First-principles data

Ca2GaSb (#38) by PBE+D3(BJ) (remark: doubtful: it includes the strain energy of another functional's geometry) -> E_f -0.74 eV/atom
ZrCoH3 (#63), spins ferromagnetic by DFT-PBEsol -> E_f -0.51 eV/atom
Mo3WTe8 (Imm2) by r²SCAN+rVV10 -> E_f -0.25 eV/atom
NaLaHf2O6 (#225) by DFT-PBE -> E_f -3.19 eV/atom